Calculated properties

With r2SCAN, we obtain for an O atom (bonded to 1 Ga and 2 Zn; 2.54 Å from the defect) at interstitial H (charge -1; as H on metal; nearest metals Zn at 1.7 Å, Zn at 1.8 Å, Zn at 2.3 Å, Zn at 2.4 Å and Zn at 2.7 Å) in a-GaZnO (Ga:Zn = 1:1) (remark: not checked against measurements; a learned potential made the glass; usually not the lowest form at this charge; includes a lasting rearrangement of the glass; without the cell's charged background, about 0.2 eV higher per unit of positive charge; with the core hole its sign may differ) an O 1s XPS binding energy shift (initial-state approximation) referenced to the mean of all O sites in the defect-free film of -0.76 eV and an initial-state oxygen 1s core-electron binding energy minus that of the same atom without the defect of -0.38 eV.
With BEEF-vdW on rev-vdW-DF2 geometries, we obtain for an ordered monolayer of the phosphonic acid C12H11O3P (R-PO(OH)2 → RPO3H* + ½ H2, R = biphenyl-4-yl) on adsorbate-free Ni(111) surface (remark: not checked against measurements; a small difference, which magnifies errors) a reaction energy per additional molecule as coverage goes from 3.21 to 3.85 nm⁻² (negative if favourable) of -1.4 eV and a reaction energy per additional molecule as coverage goes from 3.85 to 4.81 nm⁻² (negative if favourable) of 0.5 eV.
Calculations on As_Ga near the Al2O3/cation-terminated In0.5Ga0.5As(001) interface (0.6 Å deep in In0.5Ga0.5As, measured from interface 1 (upper cation-terminated (001) face of In0.5Ga0.5As against Al2O3), 2 As + 2 O neighbours) with HSE06 (remark: one site in one model) yield a total spin moment in charge state 0 of 0.00 μB, a shortest bond length of the As atom, to O, charge state 0 of 1.737 Å and an intrinsic atomic orbital (IAO) partial charge of As in charge state 0 of 0.91 e.
With PBEsol ΔSCF on r²SCAN+rVV10 geometries, we obtain for a surface O atom (bonded to H and Ge, and to Ga of the adsorbate; 0.1 Å below the adsorbate-free surface's top heavy atom) beside the adsorbed product of the step O-H* + GaMe3 → O-GaMe2* + CH4 on Ge(100)-(2×1):H,OH with one of each on every dimer and all OH along the same edge of the row (0.78 nm⁻² coverage) (remark: its lab check passed, but had no case like this; the product may have lower forms) an O 1s binding energy (referenced to the vacuum level of the adsorbate-free surface, calibrated to one measured line) of 536.86 eV.
Calculations on a Ga atom (bonded to 4 O; 3.52 Å from the defect) at an O vacancy (charge 0; the missing O was bonded to 3 Ga; nearest metals Ga at 1.6 Å, Ga at 1.7 Å, Ga at 2.1 Å, Zn at 2.8 Å and Ga at 3.0 Å) in a-GaZnO (Ga:Zn = 5:1) with LAK on r²SCAN geometries (remark: such values missed their lab check; a learned potential made the glass) yield a C_Q(⁷¹Ga) of -12.0 MHz.
Calculations on a Cl-for-C substitution neighboring a Be-for-Si substitution (ClC–BeSi) in 4H-SiC (4H polytype, charge 0, spin 1/2, on the hexagonal site of C and the quasi-cubic site of Si, about C1 symmetry, nucleus: C with 4 Si at 1.88 to 1.90 Å, 4.4 Å from the atom with the most spin) with r²SCAN on HSE06 geometries (remark: in a test radical the isotropic part was over 25% off the all-electron value) yield a carbon-13 contact hyperfine coupling of 25.2 MHz and a dipolar ¹³C hyperfine coupling constant T (A∥ = a_iso + 2T) of 1.54 MHz.
Calculations on a Ga atom (bonded to 4 O; 2.70 Å from the defect) at interstitial H (charge -1; as H on metal; nearest metals Ga at 1.6 Å, Ga at 2.7 Å, Zn at 2.8 Å, Zn at 3.0 Å and Ga at 3.0 Å) in amorphous Ga-Zn oxide (Ga:Zn = 2:1) with r2SCAN (remark: not checked against measurements; a learned potential made the glass; usually not the lowest form at this charge; includes a lasting rearrangement of the glass; without the cell's charged background, about 0.2 eV higher per unit of positive charge; with the core hole its sign may differ) yield a Ga 1s XPS binding energy shift (initial-state approximation) referenced to the mean of all Ga sites in the defect-free film of 0.15 eV and an initial-state gallium 1s core-electron binding energy minus that of the same atom without the defect of 0.15 eV.
With PBEsol, we obtain for a monolayer of TiOI2 isostructural with NbOI2 (geometry optimization started from a polar phase) (remark: the same calculation in r2SCAN+rVV10 missed its lab check; rough, as the gap is nearly or fully closed) a polar metal displacement dM along the metal–oxygen chain of 0.158 Å.
Calculations on Hf-substituted ZnO (P63mc, Zn-site dopant fraction 6.25%, dopant concentration 2.6×10²¹ cm⁻³) (ordered neutral dopants, r2SCAN lattice parameters of the pristine host, site symmetry 3m, spin-orbit coupling neglected) with HSE06 on r²SCAN geometries (remark: not checked against measurements; another form is close in energy, and other methods may prefer it) yield a number of free electrons per dopant atom of 2.
With PBEsol on r²SCAN geometries, we obtain for Zn on Si's site in NbSi2 (space group P6222) (remark: not checked against measurements) a Zn impurity formation energy, referenced to bulk Zn and bulk Si of 1.03 eV.
With HSE06, we obtain for a Ti-for-Hf substitution neighboring a P-for-Si substitution (TiHf–PSi) in zircon-type HfSiO4 (charge -3, spin 1, about C1 symmetry, nucleus: O with 1 Si at 1.61 Å, 1 Hf at 2.06 Å and 1 Ti at 2.24 Å, 2.24 Å from the atom with the most spin) a ¹⁷O Fermi contact term of -3.08 MHz, an axial component of the ¹⁷O hyperfine tensor, (A∥ − A_iso)/2 of -0.83 MHz, a ¹⁷O quadrupolar coupling constant CQ of -3.53 MHz, an electric field gradient asymmetry parameter of 0.18, a ∫(ρ↑ − ρ↓) dV over the atom's Voronoi cell of 0.023 electrons and an atomic s spin population ρs (PAW sphere) of 0.001 electrons.
With rev-vdW-DF2//r²SCAN+rVV10, we obtain for the reaction O-H* + Ti(C5Me5)(OMe)3 → O-Ti(OMe)3* + C5Me5H (first ligand exchange) on hydroxylated α-cristobalite SiO2(101) (single silanols, 4.9 OH/nm²) (1.63 nm² supercell) (remark: not checked against measurements) a binding energy of the reactant to the surface (negative if bound) of -1.20 eV, a reaction energy with reactants and products at infinite separation of -0.65 eV, a final-state energy with the by-product desorbed, referenced to the isolated reactants (best site found) of -0.72 eV, an energy of the adsorbed products relative to the separated reactants, prior to desorption of -0.68 eV and a desorption energy of the gas-phase product of 0.03 eV.
Calculations on decohesion at a (100) layer of rhodium atoms substituting for molybdenum in cubic Mo (space group Im-3m, No. 229) (rhodium sheet concentration 2.52/nm², equivalent to 1 in every 4 primitive planar cells, neutral supercell, split at an interlayer distance of 1.58 Å) with RPBE on rescaled r²SCAN geometries (remark: not checked against measurements; may be of another magnetic state) yield a W_sep(with Rh) − W_sep(pure) per Rh atom for rigid cleavage of -1.88 eV, a critical stress σc for rigid cleavage, estimated at the r²SCAN peak-stress opening of 33.3 GPa and an estimated change in peak cohesive stress (σ_max − σ_max,pure)/σ_max,pure at the r2SCAN peak-traction opening of -10.4 %.
Calculations on the reaction Si-Si + H2 → Si-H + H-Si of one molecule with one Si-Si bond in amorphous SiOₓ with x = 1.75 (modelled as Si40O70) (at one 2.35 Å bond picked as typical, with the attacked Si bonded to 3 O and 1 Si, and the leaving Si to 3 O and 1 Si at angles of 105°, 112° and 116° to the bond) with rev-vdW-DF2 on r²SCAN+rVV10 geometries (remark: the same calculation in r2SCAN+rVV10 missed its lab check on reaction energies; the glass is a bond-switching model) yield a reaction energy relative to the gas-phase molecule and the pristine glass (negative = exothermic) of 0.28 eV.
Calculations on a Mg-for-Zr substitution (MgZr) in monoclinic ZrO2 (space group P21/c, No. 14) (total magnetic moment 0 μB for q = 0 and 1 μB for q = -1) with DD-r²SCAN (remark: one charge is never the lowest (negative U); from an extrapolated curve; such values missed their lab check) yield a Franck–Condon energy EFC in final charge state 0, from the ground-state geometry of initial charge state -1 of 2.91 eV.
Calculations on rock salt Zn0.67Mg0.33O with Ce on 4.17% of the cation sites and compensating vacancies on 4.17% of the cation sites (stress-free, one quasi-random Zn28Mg16Ce2O48 cell) with r²SCAN+rVV10 (remark: not checked against measurements) yield a lattice parameter a of 4.276 Å.
Calculations on a Zn atom (neighbours O at 1.93, 1.93, 1.95 and 2.07 Å; nearest metal Zn at 2.71 Å; 2.78 Å from the defect) at interstitial H (charge +1; as a hydroxyl; nearest metals In at 2.7 Å, In at 2.8 Å, Zn at 2.8 Å, Zn at 2.8 Å and Ga at 3.1 Å) in amorphous mixed oxide of indium, gallium and zinc in the atomic proportions 2:1:3 with HSE06 ΔSCF on r²SCAN geometries (remark: not checked against measurements; a learned potential made the glass; includes a lasting rearrangement of the glass; without the cell's charged background, about 0.2 eV higher per unit of positive charge) yield a ΔBE(Zn 2p) relative to the Zn mean in the defect-free film of 0.06 eV.
Calculations on an O atom (bonded to 1 In and 2 Ga at 1.81 to 2.13 Å) in a-InGaO (In:Ga = 1:5) (no defects, quench #4) with r2SCAN (remark: such values missed their lab check; a learned potential made the glass) yield an electric quadrupole coupling constant C_Q of the O-17 nucleus of 4.73 MHz and a quadrupolar asymmetry parameter ηQ of 0.81.
With PBEsol, we obtain for KTaO3 (space group Pm-3m) (cubic perovskite structure, in tension along [100], other stresses relaxed) (remark: past the first instability in r2SCAN) a true stress at 1% elongation of 4.09 GPa, a true stress at 2.5% elongation of 9.48 GPa, a true stress at 5% elongation of 16.7 GPa, a true stress at 7.5% elongation of 22.1 GPa, a true stress at 10% elongation of 26.1 GPa and a true stress at 12.5% elongation of 28.9 GPa.
With r2SCAN, we obtain for V_O in a-In-Sb-O (In:Sb = 5:1) (EF at the CBM, referenced to ½O2) (remark: a learned potential made the glass; not checked against measurements; some of its traps are shallow in r2SCAN, and may ionise in a larger cell; at some sites another trap is over 1 eV lower) a formation energy spread (1σ) over sites at charge 0 of 0.49 eV.
With RPBE//r²SCAN+rVV10, we obtain for the etch step CF4(g) → CF2 (on 1 O) + 2 F (each on 1 Al), with the surface's O-Al formed, and O-Al parted (CF4 breaking its C-F bond) on clean α-Al2O3(0001) (1.37 nm² surface cell) (remark: not checked against measurements) a ΔE‡ relative to the adsorbed state of 1.73 eV, an energy of the TS referenced to the separated reactants of 1.86 eV, an activation energy of the reverse reaction of 3.86 eV and an overall activation energy, taken as the largest climb from any state to a later one of 1.86 eV.
With HSE06, we obtain for a Pb-for-Al substitution (PbAl) in monoclinic ordered Ga0.125Al0.875N (space group Cm, No. 8) (chemically ordered alloy, 2a site, 4 N neighbors, mean bond length 1.90 Å) (remark: this method missed its lab check) a most positive stable charge of 1 e and a minimum stable charge q_min of -1 e.
Calculations on a Sn-for-Hf substitution neighboring a Sc-for-Hf substitution (SnHf–ScHf) in baddeleyite-type HfO2 (charge 0, spin 1/2, about C1 symmetry, nucleus: O with 2 Hf at 2.02 to 2.10 Å and 1 Sc at 2.05 Å, 2.76 Å from the atom with the most spin) with PBEsol on HSE06 geometries yield a ¹⁷O Fermi contact term of -4.75 MHz, an axial component of the ¹⁷O hyperfine tensor, (A∥ − A_iso)/2 of -9.26 MHz, a ¹⁷O quadrupolar coupling constant CQ of 0.93 MHz and a ∫(ρ↑ − ρ↓) dV over the atom's Voronoi cell of 0.060 electrons.
With r2SCAN, we obtain for an In atom (bonded to 5 O; to 6 O without the defect; 3.36 Å from the defect) at interstitial H (charge -1; as a hydroxyl; nearest metals Ga at 2.4 Å, In at 2.5 Å, Ga at 2.5 Å, Zn at 2.6 Å and Zn at 2.6 Å) in amorphous mixed oxide of indium, gallium and zinc in the atomic proportions 5:1:6 (remark: such values missed their lab check, which had only other elements; a learned potential made the glass; it may ionize in a larger cell; metals trap two of the electrons, and in HSE06 such forms are almost never as stable as charge +1; includes a lasting rearrangement of the glass) a ¹¹⁵In nuclear quadrupole coupling constant (C_Q) of 182 MHz and a quadrupolar asymmetry parameter ηQ of 0.41.
Calculations on one Ne atom in amorphous MgSiO3 with r²SCAN on r²SCAN+rVV10 geometries (remark: not checked against measurements; a learned potential made the glass; in some cells counted from a lower form of the glass) yield an E_sol (most stable site, vs. free gas, < 0 if bound, median of 5 cells) of 0.08 eV.
With harmonic transition-state theory on rev-vdW-DF2, we obtain for CHCHCH(ads) → C2H2(ads) + CH(ads) on Pt(111) (remark: this method missed its lab check on barriers) a log10 k_fwd (s⁻¹) at 200 °C of 2.3, a log10 k_fwd (s⁻¹) at 300 °C of 4.3, a log10 k_fwd (s⁻¹) at 400 °C of 5.6 and a log10 of the reverse rate constant in s⁻¹ at 300 °C, per site at unit coverages of -0.2.
With r2SCAN, we obtain for a Zn atom (bonded to 4 O; 3.83 Å from the defect) at an O vacancy with one H 2.3 Å away (charge -1; as H on metal; the missing O was bonded to 1 Ga and 3 Zn; the metals nearest to the vacant site are Zn at 1.3 Å, Ga at 1.5 Å, Zn at 2.0 Å, Zn at 2.4 Å and Zn at 3.5 Å) in amorphous Ga-Zn oxide (Ga:Zn = 1:5) (remark: not checked against measurements; a learned potential made the glass; metals trap two of the electrons, and in HSE06 such forms are almost never as stable as charge +1; without the cell's charged background, about 0.2 eV higher per unit of positive charge; with the core hole its sign may differ) a Zn 1s XPS binding energy shift (initial-state approximation) referenced to the mean of all Zn sites in the defect-free film of -0.09 eV and an initial-state zinc 1s core-electron binding energy minus that of the same atom without the defect of -0.26 eV.
Calculations on the reaction Al-O + NH3 → Al-NH2 + H-O of one molecule with one Al-O bond in Al3O3N (amorphous) (for one typical Al–O bond of length 1.86 Å, Al bound to 5 O and 1 N, departing O bound to 3 Al, Al–O–Al angles of 129° and 140° to this bond) with PBE0-D3(BJ) on r²SCAN+rVV10 geometries (remark: barely checked against measurements; a learned potential made the glass; other bonds change too; probably about 0.2 eV too low, to judge by coupled cluster on molecules; the search is unsure in glasses with a metal) yield a transition-state energy above the molecule's lowest state beside the bond of 1.10 eV.
Calculations on the reaction Sc(N2H4)* + 3 F* → Sc vacancy + ScF3(N2H4)(g) at a top Sc atom (originally bonded to 5 F) on ScF3(100) at its fivefold site (1.62 nm² surface cell) with RPBE//r²SCAN+rVV10 (remark: not checked against measurements; includes a rearrangement of the surface; the vacancy's form may be peculiar to r2SCAN+rVV10) yield a ΔE_des of the etch product of 4.55 eV.
With r²SCAN+rVV10, we obtain for a shorted MIM capacitor with a wurtzite GaN(0001) layer and SrNbO3(001) electrodes (SrO termination) (8 cation planes thick, cubic perovskite SrNbO3 strained to fit the film, abrupt single-domain model, planes counted from the interface that the polarization points away from) (remark: not checked against measurements; an electrode reconstructed) an average cation charge from Bader analysis in cation layer 1 of 1.56 e, an average cation charge from Bader analysis in cation layer 2 of 1.62 e, an average cation charge from Bader analysis in cation layer 3 of 1.62 e, an average cation charge from Bader analysis in cation layer 4 of 1.62 e, an average cation charge from Bader analysis in cation layer 5 of 1.62 e and an average cation charge from Bader analysis in cation layer 6 of 1.62 e.
Calculations on an O atom (neighbours Ga at 1.85 Å (which has 4 O), In at 2.14 Å (6 O), In at 2.26 Å (6 O); 2.76 Å from the defect) at an O vacancy with one H 2.8 Å away (charge 0; as H on metal; the missing O was bonded to 2 In and 1 Ga; the metals nearest to the vacant site are Ga at 1.8 Å, Ga at 2.3 Å, In at 2.4 Å, Zn at 2.5 Å and In at 2.9 Å) in amorphous mixed oxide of indium, gallium and zinc in the atomic proportions 4:2:3 with HSE06 on r²SCAN geometries (remark: not checked against measurements; a learned potential made the glass; it may ionize in a larger cell; this form is never the stable one in HSE06) yield a one-third of the trace of the ¹⁷O hyperfine tensor of -37.9 MHz, a smallest-magnitude principal value of the ¹⁷O hyperfine tensor of -31.6 MHz, an intermediate-magnitude ¹⁷O A-tensor principal component of -32.0 MHz and a principal ¹⁷O HFCC (largest in magnitude) of -50.1 MHz.
Calculations on a Zn-for-La substitution (ZnLa) in A-La2O3 (charge +2, spin 3/2, about C3v symmetry, nucleus: Zn with 4 O at 2.00 to 2.06 Å, part of the defect, 3.36 Å from the atom with the most spin) with HSE06 (remark: a lower, rearranged state exists; the ground state is unsure; the isotropic part lacks core polarization) yield a principal component of A(⁶⁷Zn) with the smallest absolute value of -2.05 MHz, a ⁶⁷Zn HFC tensor eigenvalue of intermediate magnitude of -2.17 MHz and a largest-magnitude principal value of the ⁶⁷Zn hyperfine tensor of -2.17 MHz.